First-principles data

r²SCAN run on Sn3Ga2Cd2 [C2/c, no. 15], 75% unlike-species pairs, P-1 ordering finished: theoretical density = 7.061 g/cm^3, average nearest-neighbour interatomic distance = 2.933 Å, lattice parameter a = 8.569 Å, length of lattice vector b = 10.99 Å, unit-cell parameter c = 8.251 Å, β (conventional cell) = 119.3 degrees
GGA-PBEsol run on Hf2MoCo6Al3 [P4/mmm] finished: theoretical density = 9.469 g/cm^3, average nearest-neighbour interatomic distance = 2.547 Å, lattice parameter a = 2.984 Å, unit-cell parameter c = 17.48 Å, mean Hf-site bond distance (CN = 8) = 2.617 Å
r²SCAN run on Sr5Ga5Si [P-6m2] finished: theoretical density = 4.631 g/cm^3, average nearest-neighbour interatomic distance = 3.024 Å, lattice parameter a = 5.694 Å, unit-cell parameter c = 10.41 Å, mean Si-site bond distance (CN = 5) = 3.316 Å
rev-vdW-DF2 run on BaClI [C2/m, no. 12] finished: theoretical density = 4.015 g/cm^3, average nearest-neighbour interatomic distance = 3.206 Å, lattice parameter a = 11.55 Å, length of lattice vector b = 5.079 Å, unit-cell parameter c = 8.697 Å, β (conventional cell) = 103.7 degrees [experimental value: BaClI (Pnma): density 4.6 g/cm³ (Eu-doped)]
r²SCAN run on AlNiCo2 [P4/mmm, no. 123] finished: theoretical density = 7.509 g/cm^3, average nearest-neighbour interatomic distance = 2.425 Å, lattice parameter a = 3.429 Å, unit-cell parameter c = 3.829 Å, mean Al-site bond distance (CN = 12) = 2.521 Å
r²SCAN run on Mg3LaZr2 [P4/mmm] finished: theoretical density = 4.448 g/cm^3, average nearest-neighbour interatomic distance = 3.163 Å, lattice parameter a = 3.241 Å, unit-cell parameter c = 14.01 Å, mean Zr-site bond distance (CN = 13) = 3.266 Å
GGA-PBEsol run on WS3 [P21/c, no. 14] finished: theoretical density = 4.830 g/cm^3, average nearest-neighbour interatomic distance = 2.196 Å, lattice parameter a = 8.193 Å, length of lattice vector b = 8.194 Å, unit-cell parameter c = 14.09 Å, β (conventional cell) = 125.5 degrees
GGA-PBEsol run on IrNa4S4 [C2/m, no. 12] (remark: not the ground state) finished: theoretical density = 3.528 g/cm^3, average nearest-neighbour interatomic distance = 2.540 Å, lattice parameter a = 8.804 Å, length of lattice vector b = 6.860 Å, unit-cell parameter c = 6.464 Å, β (conventional cell) = 96.08 degrees
r²SCAN run on SbAlO3 [R3m, no. 160] finished: theoretical density = 5.760 g/cm^3, average nearest-neighbour interatomic distance = 1.891 Å, lattice parameter a = 5.387 Å, unit-cell parameter c = 6.772 Å, mean Sb-site bond distance (CN = 6) = 2.438 Å
GGA-PBEsol run on IrCr7 [P4/mmm, no. 123] (remark: doubtful) finished: theoretical density = 9.902 g/cm^3, average nearest-neighbour interatomic distance = 2.448 Å, lattice parameter a = 4.014 Å, unit-cell parameter c = 5.790 Å, average Cr-site bond length (first coordination sphere) = 2.570 Å
r²SCAN run on Mo4CuGeC2 [P-6m2] finished: theoretical density = 8.670 g/cm^3, average nearest-neighbour interatomic distance = 2.251 Å, lattice parameter a = 3.109 Å, unit-cell parameter c = 12.45 Å, mean Cu-site bond distance (CN = 12) = 2.904 Å
HSE run on KBaP [F-43m], -1.2% biaxial strain in the (110) plane finished: theoretical density = 3.145 g/cm^3, average nearest-neighbour interatomic distance = 3.271 Å, shortest Ba nearest-neighbour distance = 3.269 Å, longest Ba bond length in the first coordination shell = 3.309 Å, ε_zz (z normal to the (110) plane) = 1.025 %
GGA-PBEsol run on Ga2Co3Ni3 [Pmmm, no. 47] finished: theoretical density = 9.257 g/cm^3, average nearest-neighbour interatomic distance = 2.462 Å, lattice parameter a = 3.460 Å, length of lattice vector b = 3.611 Å, unit-cell parameter c = 7.070 Å, mean Co-site bond distance (CN = 12) = 2.498 Å
HSE run on In2CdO4 [R3m, no. 160] finished: theoretical density = 6.958 g/cm^3, average nearest-neighbour interatomic distance = 2.156 Å, lattice parameter a = 6.502 Å, unit-cell parameter c = 63.53 Å, average In-site bond length (first coordination sphere) = 2.176 Å [experimental value: In2CdO4 (spinel, Fd-3m): density 6.92 g/cm³ (powder)]
r²SCAN run on CoFeLa [Imma, no. 74] finished: theoretical density = 8.137 g/cm^3, average nearest-neighbour interatomic distance = 2.723 Å, length of lattice vector b = 5.601 Å, mean La-site bond distance (CN = 16) = 3.129 Å
r²SCAN run on Zr4MgN5 [Immm, no. 71] finished: theoretical density = 6.476 g/cm^3, average nearest-neighbour interatomic distance = 2.266 Å, lattice parameter a = 3.225 Å, length of lattice vector b = 4.538 Å, unit-cell parameter c = 16.09 Å, mean Zr-site bond distance (CN = 6) = 2.276 Å